Simulation summary

NaAlTi7O16 [Pmm2] | B3LYP | total magnetic moment per atom: 0.00 μB/atom
2H delafossite CuCrO2 | r²SCAN+U | total magnetic moment per atom: 0.00 μB/atom
BeCo2O4 [Fd-3m] | r2SCAN | total magnetic moment per atom: 0.00 μB/atom
intermetallic Mn3Fe2 [P4132] | r2SCAN (remark: the magnetic order is undecided) | total magnetic moment per atom: 1.51 μB/atom
TlBiTe2 (thallium bismuth telluride) [R-3m] | r²SCAN+rVV10 | total magnetic moment per atom: 0.00 μB/atom
Mo8BS16Br3 [R32] | r²SCAN+rVV10 | total magnetic moment per atom: 0.00 μB/atom
intermetallic Mn3Al5 [I4/mmm] | r2SCAN | total magnetic moment per atom: 0.35 μB/atom
CoRhAl6 [P31m] | r2SCAN | total magnetic moment per atom: 0.00 μB/atom
intermetallic YFe3 [R-3m] | r2SCAN | total magnetic moment per atom: 1.62 μB/atom; vs experimental value: saturation moment per atom = 1.25 μB
Li2MgZnAs2 (lithium magnesium zinc arsenide) [P-4m2] | r2SCAN | total magnetic moment per atom: 0.00 μB/atom
HgSi2O5 [P-1] | r²SCAN0 | total magnetic moment per atom: 0.00 μB/atom
Pb2TiVO6 [Ima2] | r²SCAN+U | total magnetic moment per atom: 0.00 μB/atom
V5CN4 [P-6m2] | PBEsol | total magnetic moment per atom: 0.00 μB/atom
RbBiO3 (rubidium bismuth oxide) [Fd-3m] | r2SCAN | total magnetic moment per atom: 0.00 μB/atom
GaSi4As [P63mc] | r²SCAN+rVV10 | total magnetic moment per atom: 0.00 μB/atom
SnPTe3 [R-3] | r2SCAN | total magnetic moment per atom: 0.00 μB/atom
Li4CoH4 (lithium cobalt hydride) [I4/m] | r2SCAN | total magnetic moment per atom: 0.11 μB/atom
Rb2Li2Mg3H3F7 [I4mm] | r²SCAN+rVV10 | total magnetic moment per atom: 0.00 μB/atom
Pt2ThSe4 [P4/mnc] | r2SCAN | total magnetic moment per atom: 0.00 μB/atom
K5CuO4 (potassium copper oxide) [P21/c] | r²SCAN+U | total magnetic moment per atom: 0.00 μB/atom
(SF3)(BF4) [R3m] | HSE06+D3 | total magnetic moment per atom: 0.00 μB/atom
VO2F [Pmmn] | r²SCAN+rVV10 | total magnetic moment per atom: 0.00 μB/atom
LaSiO [R-3m] | r2SCAN | total magnetic moment per atom: 0.00 μB/atom
Ba4ScNb3O12 (barium scandium niobium oxide) [Im-3m] | r2SCAN (remark: the magnetic order is undecided) | total magnetic moment per atom: 0.03 μB/atom